Q: What does r²SCAN+rVV10 give for Y6GeSe4 in Cmcm, No. 63?
A: The μ_Ge is -0.04 μ_B.